First-principles data

According to transition-state theory on RPBE//r2SCAN+rVV10, the etch step (*Si)3SiH + NH3(g) → (*Si)2SiH(NH2) + *SiH (NH3 breaking the Si-Si back bond) on Si(111) covered by 1 ML H (one per top Si atom) (lateral cell area of 1.15 nm²) (remark: r2SCAN+rVV10 missed its lab check on barriers) has a log10 of the rate per vacant site in s⁻¹ for barrier crossing from the gas phase, 1 Torr and 25 °C of -33.0, a log10 of the rate per vacant site in s⁻¹ for barrier crossing from the gas phase, 1 Torr and 250 °C of -17.8 and a log10 of the rate per vacant site in s⁻¹ for barrier crossing from the gas phase, 1 Torr and 600 °C of -9.6.

At the transition-state theory on r2SCAN+rVV10 level, the etch step (*O)3Si(CH3) + HF(g) → (*O)2SiF(CH3) + *OH (HF breaking the Si-O back bond) on amorphous SiO2 with 4.1 Si-CH3 per nm² (at the Si that starts bonded to O at 1.62, O at 1.64, O at 1.67 and C at 1.85 Å, whose 1.62 Å bond breaks, 1.45 nm² cell) (remark: this method missed its lab check on barriers; may include the release of crowding strain; one patch of a glass that a learned potential made; one site of one small amorphous model) shows a base-10 logarithm of the reaction rate in s⁻¹ per unoccupied site, starting from the gaseous reactant at 1 Torr and 25 °C of -9.0, a base-10 logarithm of the reaction rate in s⁻¹ per unoccupied site, starting from the gaseous reactant at 1 Torr and 250 °C of -4.1, a base-10 logarithm of the reaction rate in s⁻¹ per unoccupied site, starting from the gaseous reactant at 1 Torr and 600 °C of -1.5, a log₁₀[k(25 °C)/s⁻¹] for reaction from the adsorbed complex of -6.1, a log₁₀[k(250 °C)/s⁻¹] for reaction from the adsorbed complex of 1.5 and a log₁₀[k(600 °C)/s⁻¹] for reaction from the adsorbed complex of 5.5.

According to transition-state theory on r2SCAN+rVV10, the reaction Si2H6(g) + Cl* → SiH3* + SiH3Cl(g) (exchange with a surface group; the two bonds swap partners) at a surface Ge atom next to Si on Cl/Si(001)-(2×1) (2.36 nm² slab cell) (remark: not checked against measurements) has a log₁₀ of the rate of crossing the barrier from the gas, per free site, in s⁻¹, at p = 1 Torr and T = 400 °C of -13.3, a log₁₀ of the rate of crossing the barrier from the gas, per free site, in s⁻¹, at p = 1 Torr and T = 600 °C of -9.9, a log₁₀ of the rate of crossing the barrier from the gas, per free site, in s⁻¹, at p = 1 Torr and T = 800 °C of -7.7, a log₁₀ of the rate of crossing the barrier from the gas, per free site, in s⁻¹, at p = 1 Torr and T = 1000 °C of -6.2 and a lg(k/s⁻¹), adsorbed state → TS, at 400 °C of -4.9.

According to transition-state theory on HSE06-D3(BJ)//r2SCAN+rVV10, the reaction Ge-H* + MoO2Cl2 → Ge-MoO2Cl* + HCl (ligand exchange on a hydrogen-ended surface) on Ge(100)-(2×1)-H with singly H-terminated dimer atoms (1.28 nm² slab cell) (remark: not checked against measurements) has a log₁₀ of the rate of crossing the barrier from the gas, per free site, in s⁻¹, at p = 1 Torr and T = 100 °C of -4.2, a log₁₀ of the rate of crossing the barrier from the gas, per free site, in s⁻¹, at p = 1 Torr and T = 200 °C of -3.1, a log₁₀ of the rate of crossing the barrier from the gas, per free site, in s⁻¹, at p = 1 Torr and T = 300 °C of -2.3, a log₁₀ of the rate of crossing the barrier from the gas, per free site, in s⁻¹, at p = 1 Torr and T = 400 °C of -1.7, a lg(k/s⁻¹), adsorbed state → TS, at 100 °C of -0.7 and a lg(k/s⁻¹), adsorbed state → TS, at 200 °C of 2.1.